Q: What does DFT-PBEsol give for the band of the rock of CH3 bonded to C (mixed with the C-O stretch of O bonded to Al and C; the 2nd highest in wavenumber of 3 such; one mode per cell) at the reacting site after the step O-SiMe3* + AlMe2(OiPr) → O-AlMe(OiPr)* + SiMe4 (earlier: SiMe3(NMe2) binds at O-H and loses NMe2 as HNMe2) on α-cristobalite SiO₂(101) slab bearing 4.9 single silanols (≡Si-OH) per square nanometer of surface (simulation cell of 1.6 nm²) (remark: not checked against measurements; the product may have lower forms)?
A: The IR intensity per cell from the dynamic dipole normal to the surface is 98 km/mol.